First-principles data

| crystal | theory | remark | activation enthalpy at 298 K relative to the separated reactants on the singlet surface [kJ mol⁻¹] |
|---|---|---|---|
| ligand-exchange pathway from WF$_{6}$ + GeH$_{4}$ to WHF$_{5}$ + GeH$_{3}$F in the gas phase | PBE0-D3(BJ)//ωB97X-D3(BJ) | not checked against measurements | 136.5 |
| gas-phase conversion of Al(CH$_{3}$)$_{2}$Cl to Al(CH$_{3}$)(OOH)Cl via protonolysis by H$_{2}$O$_{2}$ with release of CH$_{4}$ | PBE0-D3(BJ)//ωB97X-D3(BJ) | the same calculation in ωB97M-V missed its lab check on activation energies | -11.4 |